Computed values

DFT-r2SCAN predicts that a free-standing 1.75 nm thick (100) film of CoSi [P213] (32 atomic layers, both faces Co/Si-terminated and cut 0.87 Å above the next Co/Si layer, with 5.2 H atoms/nm² adsorbed in an ordered layer on the top face, 300 K, current along the more conductive in-plane <100> axis, by projection on atomic spheres) (remark: magnetic here, unlike the bulk, perhaps spuriously; functionals differ widely on its moments) has a fraction of the ballistic conductance carried by layer 30 from the top (Si) of 1.4 %, a fraction of the ballistic conductance carried by layer 31 from the top (Si) of 1.3 % and a fraction of the ballistic conductance carried by layer 32 from the top (Co) of 6.5 %. DFT-r2SCAN gives a free-standing 2.98 nm thick (001) film of TiSi2 [Fddd] (with a the shortest axis and c the longest, 14 atomic layers, with 5.1 N atoms/nm² adsorbed in an ordered layer on the top face, 300 K, current along [1-10], by projection on atomic spheres) (remark: magnetic here, unlike the bulk, perhaps spuriously; functionals differ widely on its moments) a ballistic conductance projected onto layer 6 from the top (Ti + Si), normalized to the total of 7.2 %, a ballistic conductance projected onto layer 7 from the top (Ti + Si), normalized to the total of 7.2 %, a ballistic conductance projected onto layer 8 from the top (Ti + Si), normalized to the total of 7.1 %, a ballistic conductance projected onto layer 9 from the top (Ti + Si), normalized to the total of 7.0 %, a ballistic conductance projected onto layer 10 from the top (Ti + Si), normalized to the total of 6.3 % and a ballistic conductance projected onto layer 11 from the top (Ti + Si), normalized to the total of 6.1 %.